Calculated properties

With DFT-r2SCAN, we obtain for LiSr3OsO6 (space group R-3c) a mean phonon frequency (Li) of 264 cm-1, a mean phonon frequency (Sr) of 149 cm-1, a mean phonon frequency (Os) of 192 cm-1 and a mean phonon frequency (O) of 390 cm-1.

Calculations on LaIrAs (space group I41md) with DFT-r2SCAN yield a superconducting gap of 0.61 meV, a gap spread of 36 %, a London penetration depth of 86 nm, a coherence length of 77 nm, a Sommerfeld coefficient with phonon enhancement of 6.2 mJ/(K² mol of formula units) and a states of both spins at Fermi level of 0.49 per eV per atom.

Calculations on V9S8 (space group P1) with DFT-r2SCAN (remark: without LO-TO splitting) yield a top optical phonon of 398 cm-1.

With PBEsol on HSE06 bands, we obtain for p-type conduction in 3R-molybdenum diselenide (space group R3m) (remark: The mobility isn't shown to be converged with the carriers' mesh of wavevectors) an effective density of states at 300 K of 2.0 ×10¹⁹ per cm³, a modelled Seebeck coefficient at 1e18 per cm3 at 300 K of 430 μV/K, a modelled highest power factor at 300 K of 18 μW/(cm K²), an electronic permittivity of 12.0, a static permittivity of 12.4 and a highest phonon energy of 43 meV.

With PBEsol+SOC, we obtain for 1T-tantalum carbosulfide a resistivity rise at 300 K of 0.38 % per K, a resistivity at 77 K of 7.4 μΩ cm, a resistivity of 8nm wire along best of three axes at 300 K of 44 μΩ cm, a current weighted mean free path at 300 K of 4.8 nm, a Drude lifetime at 300 K of 6.9 fs and an electronic thermal conductivity by Wiedemann Franz at 300 K of 16 W/(m K).

Calculations on holes in Rb2AgVS4 (space group Fddd) with r²SCAN+SOC yield a Seebeck coefficient at 300 K (doping 1e+18 per cm³) of 626 μV/K, a Seebeck coefficient at 300 K (doping 1e+19 per cm³) of 428 μV/K, a Seebeck coefficient at 300 K (doping 1e+20 per cm³) of 237 μV/K and a Seebeck coefficient at 300 K (doping 1e+21 per cm³) of 87 μV/K.

Calculations on electrons in CaSn5Te6 (space group C2/m) with r²SCAN+SOC (remark: The undoped crystal's own electrons and holes change the coefficient by 10 μV/K or more up to 10¹⁸ per cm³ at 600 K and up to 10¹⁹ at 900 K, and the second set's often at heavier doping and lower temperature too. Those values hang on the gap, and on giving electrons and holes the same relaxation time. r2SCAN usually makes a gap too narrow. HSE06 gives these bands a gap of 0.51 eV) yield a Seebeck coefficient at 300 K (doping 1e+18 per cm³) of -290 μV/K, a Seebeck coefficient at 300 K (doping 1e+19 per cm³) of -193 μV/K, a Seebeck coefficient at 300 K (doping 1e+20 per cm³) of -127 μV/K and a Seebeck coefficient at 300 K (doping 1e+21 per cm³) of -38 μV/K.

Calculations on electrons in the conduction band of Y3ScO6 (space group R-3) with r²SCAN+SOC yield a Seebeck coefficient at 300 K (doping 1e+18 per cm³) of -429 μV/K, a Seebeck coefficient at 300 K (doping 1e+19 per cm³) of -236 μV/K, a Seebeck coefficient at 300 K (doping 1e+20 per cm³) of -86 μV/K and a Seebeck coefficient at 300 K (doping 1e+21 per cm³) of -82 μV/K.

With r²SCAN+SOC, we obtain for p-type conduction in AlGeSe (space group R-3m) (remark: The undoped crystal's own electrons and holes change the coefficient by 10 μV/K or more up to 10¹⁸ per cm³ at 900 K, and the second set's often at heavier doping and lower temperature too. Those values hang on the gap, and on giving electrons and holes the same relaxation time. r2SCAN usually makes a gap too narrow. HSE06 gives these bands a gap of 1.27 eV) a highest power factor over relaxation time (with a coefficient of at least 100 microvolt per K, 300 K) of 3.8 ×10¹⁰ W/(m K² s) and a highest power factor over relaxation time (with a coefficient of at least 100 microvolt per K, 600 K) of 12 ×10¹⁰ W/(m K² s).

Calculations on thallium(III) selenide (space group C2/c) with r²SCAN+SOC (remark: The undoped crystal's own electrons and holes change the coefficient by 10 μV/K or more up to 10¹⁸ per cm³ at 600 K and up to 10¹⁹ at 900 K, and the second set's often at heavier doping and lower temperature too. Those values, of which some even have their sign reversed, hang on the gap, and on giving electrons and holes the same relaxation time. r2SCAN usually makes a gap too narrow. HSE06 gives these bands a gap of 0.97 eV) yield a undoped conductivity over relaxation time (best conducting, 600 K) of 0.011 ×10¹⁸ per Ω m s, a undoped conductivity over relaxation time (best conducting, 900 K) of 0.24 ×10¹⁸ per Ω m s, a undoped conductivity over relaxation time (second, 600 K) of 0.0074 ×10¹⁸ per Ω m s, a undoped conductivity over relaxation time (second, 900 K) of 0.17 ×10¹⁸ per Ω m s, a undoped conductivity over relaxation time (third, 600 K) of 0.0052 ×10¹⁸ per Ω m s and a undoped conductivity over relaxation time (third, 900 K) of 0.11 ×10¹⁸ per Ω m s.

Calculations on Fe3Pt2 (space group P4/mmm) with DFT-PBEsol yield a plasma energy (carriers by spin, majority) of 5.0 eV, a states at Fermi level (carriers by spin, majority) of 0.21 per eV per atom, an electron phonon coupling lambda (carriers by spin, majority) of 0.15, a transport electron phonon coupling (carriers by spin, majority) of 0.13, a plasma energy (carriers by spin, minority) of 3.0 eV and a states at Fermi level (carriers by spin, minority) of 0.44 per eV per atom.

Calculations on pentalithium gallate (space group Pbca) (at 600 K) with DFT-r2SCAN yield a lattice thermal conductivity (a) of 3.3 W/(m K), a lattice thermal conductivity (b) of 3.2 W/(m K) and a lattice thermal conductivity (c) of 3.1 W/(m K).